First-principles data

| formula | symmetry | system | functional | remark | surface energy σ [J/m^2] |
|---|---|---|---|---|---|
| W2Mo (010) | #69 | t_film = 6.7 Å | LDA | doubtful: it includes the strain energy of another functional's geometry | 3.75 |